First-principles data

When Co3Fe2Ga [P-3m1] is calculated with r²SCAN, the rms Fermi velocity is 8.06 10⁵ m/s, the plasma frequency along the a axis is 5.62 eV, the ħω_p,b is 5.62 eV and the plasma frequency along the c axis is 4.85 eV.
We ran r2SCAN+rVV10 on LiMoO6V [P2_1/m] and found that its average volume per atom is 11.4 A^3/atom.
We ran r2SCAN+rVV10 on AgCo2Se4 [C2/m] and found that its theoretical band-gap energy is 0.00 eV.
We ran r²SCAN on CuPd3RhSc5 [P4/nmm] (remark: the magnetic order is undecided) and found that its highest magnetic moment on any atom is 0.33 μB, its Js is 0.00 T, its spin polarization ratio at the Fermi energy (absolute value) is 0.00 % and its FM stabilisation energy against the most favourable competing order is 0.0 meV per magnetic atom.